PBE run on orthorhombic Hg4Cd4Se4TeS3 [Imm2, orthorhombic] finished: mixing enthalpy with respect to Pmm2 HgCdSeTe and Pmm2 HgCdSeS = 9.164 meV/atom